Calculated properties

Calculations on a (100)-oriented surface of Zr₂Rh₂In (P4/mbm) (3.7 Å slab) with optB88-vdW yield a WF of 3.27 eV.